Simulation summary

Within r2SCAN, Zr on C's site in 3C-SiC (F-43m) (neutral, Zr relaxed off the site, like an interstitial beside a vacancy) is found to have a Zr self-force constant along the softest principal axis of 15.0 eV/Å², a Zr self-force constant in the principal direction of intermediate stiffness of 33.2 eV/Å² and a Zr self-force constant along the stiffest principal axis of 33.2 eV/Å². The etch step (*O)2SiF2 + HF(g) + HF(g) → (*O)SiF3 + *OH + HF(g) (HF breaking the Si-O back bond, with a second HF as the proton's relay; once the site has reacted with 1 HF) on amorphous SiO2 with 4.1 OH per nm² (at a site where one Si atom starts bonded to F at 1.57, F at 1.57, O at 1.61, O at 1.61 Å, 1.45 nm² cell) was studied in ωB97M-V//r²SCAN+rVV10 (remark: r2SCAN+rVV10 missed its lab check on barriers; one patch of a glass that a learned potential made; one site of one small amorphous model; the surface is metastable, as it has a lower form), where its activation barrier relative to the adsorbed state equals 1.38 eV, its saddle-point energy relative to the separated reactants equals 0.27 eV and its reverse barrier height referenced to the adsorbed products equals 1.11 eV. Lu,Ta-codoped polar orthorhombic ZrO$_2$ (Pca2₁) with 3.12% Lu and 3.12% Ta on the cation sites (0 GPa, one Zr$_{30}$LuTaO$_{64}$ quasirandom supercell, spatially uniform +P to −P switching, tetragonal pathway) was studied in PBEsol (remark: the same calculation in r2SCAN+rVV10 missed its lab check; real films switch at far lower fields), where its intrinsic coercive field from max. dE/dP along the path, forward switching equals 11.2 MV/cm and its intrinsic E$_c$ from the steepest slope of the path (backward) equals 10.8 MV/cm. Within HSE06 ΔSCF on r²SCAN+rVV10 geometries, a Cl atom (bonded to Zn, and to Zn of the surface) of intact adsorbed ZnCl2 on bare amorphous InGaZnO4 (coverage 0.86 per nm²) (remark: its lab check passed, but had no case like this; one small patch, and a learned potential made the glass) is found to have a Cl 2p3/2 core-electron binding energy (CEBE) from the adsorbate-free substrate's vacuum level on a scale anchored to one measured line of 205.15 eV.